LiCsI₂ in No. 129, neutral V_{I} (6-fold site), 64-atom supercell, referenced to the pure elements by MACE-MPA-0 (machine-learned potential) -> formation enthalpy 2.69 eV
Ge₂SSe in No. 156, neutral S_{Se} (site 1 of 3), 48-atom supercell, referenced to the pure elements by optPBE-vdW (remark: doubtful: it includes the strain energy of another functional's geometry) -> formation enthalpy -0.36 eV
layered perovskite ZnK₂F₄, neutral V_{F} (2-fold site), 35-atom supercell, referenced to the pure elements by DFT (r2SCAN) -> formation enthalpy 6.16 eV
ZrBi₂SrO₆ in No. 146, neutral Bi_{Sr}, 40-atom supercell, referenced to the pure elements by DFT (r2SCAN) -> formation enthalpy 5.50 eV
Ti6Ni7Al16 in Fm-3m, neutral Ni vacancy (site 1 of 2), 29-atom cell, from the pure elements by BEEF-vdW -> formation enthalpy 1.68 eV
Sb₄SeTe₅, neutral V_{Te} (site 2 of 3) in a sheet, 20-atom supercell, referenced to the pure elements by DFT (PBEsol) -> formation enthalpy 1.21 eV
Zn₃Pt₂Sc in No. 191, neutral V_{Zn}, 36-atom supercell, referenced to the pure elements by hybrid DFT (HSE06) (remark: doubtful: it includes the strain energy of another functional's geometry) -> formation enthalpy 1.02 eV
Cd₆Pb₂Se₅Te₃ in No. 1, neutral Cd_{Te} (site 3 of 3), 32-atom supercell, referenced to the pure elements by DFT-LDA (remark: doubtful: it includes the strain energy of another functional's geometry) -> formation enthalpy 2.61 eV
Pd₅ScS in No. 123, neutral V_{S}, 28-atom supercell, referenced to the pure elements by DFT (PBEsol) -> formation enthalpy 1.58 eV
Mo₁₄NbTi in No. 65, neutral Nb_{Mo} (site 1 of 6), 32-atom supercell, referenced to the pure elements by PET-OMAD-S (machine-learned potential) -> formation enthalpy -0.24 eV
SnZrHf₂Se₈ in No. 10, neutral V_{Se} (site 4 of 4), 24-atom supercell, referenced to the pure elements by rVV10 -> formation enthalpy 3.57 eV
Ag₃Te in No. 12, neutral Teᵢ, 32-atom host supercell, Te-rich regime by PET-OMat-S (machine-learned potential) (remark: doubtful: the cell, or its vacuum, may be too small for this result) -> formation enthalpy 1.39 eV
Rh₂TiSi in No. 139, neutral Ti_{Rh}, 32-atom supercell, referenced to the pure elements by PET-MAD-S 1.6 (machine-learned potential) -> formation enthalpy 1.26 eV
Pt₅RhY₂ in No. 55, neutral Pt_{Y}, 32-atom supercell, referenced to the pure elements by DFT (PBEsol) -> formation enthalpy 4.03 eV
PtMo₂Ti in No. 131, neutral V_{Mo}, 32-atom supercell, referenced to the pure elements by DFT (r2SCAN) -> formation enthalpy 2.21 eV
GaTiF₅ in No. 15, neutral V_{F} (site 3 of 3), 28-atom supercell, referenced to the pure elements by hybrid DFT (HSE06) (remark: doubtful: it includes the strain energy of another functional's geometry) -> formation enthalpy 4.18 eV